formula & space group & method & θ$_D$ from elastic constants [K] & experiment \\
\hline
FrKAg2Te2 & P-3m1 & GGA-PBEsol & 163.7 & - \\
KRbLaYTe$_2$S$_2$ & P2/m & MACE-MPA-0 (machine-learned potential) & 214.2 & - \\
MgZn2In2O6 & R3m & GGA-PBEsol & 407.4 & - \\
Ag$_2$SeI$_4$ & I4/m & GFN1-xTB (tight binding) & 113.1 & - \\
BiGaO$_2$S & P4mm & LDA & 334.0 & - \\
δ1-molybdenum mononitride & - & GGA-PBEsol & 695.2 & - \\
ordered InP$_{0.4}$As$_{0.6}$ & Cm & GGA-PBEsol & 257.2 & - \\
TiInSeS & R3m & GGA-PBEsol & 219.1 & - \\
CaGa$_2$Se$_2$Te$_2$ & Cccm & GGA-PBEsol & 194.6 & - \\
Sr$_3$PN & Cm & PET-OMat-S (machine-learned potential) & 194.9 & - \\
GeO$_2$ (germanium oxide) & Ama2 & r²SCAN & 322.3 & GeO2 (amorphous): Debye temperature = 307 K (from elastic constants, sound velocities) \\
LaPd$_2$In & R-3m & HISS & 228.4 & - \\